Simulation summary

According to optB88-vdW//rev-vdW-DF2, the reaction cyclo[C(O)CCCHCHCHCHCH]* → CCCHCHCHCHCHCO* on Cu(111) (remark: the same calculation in rev-vdW-DF2 missed its lab check; a lower path, on which other bonds change too, may exist) has an E_a from the adsorbed reactant of 1.54 eV.

According to optB88-vdW//rev-vdW-DF2, *CF3 → *CF2 + *F over Rh(111) (remark: the same calculation in rev-vdW-DF2 missed its lab check) has an E_a from the adsorbed reactant of 0.34 eV.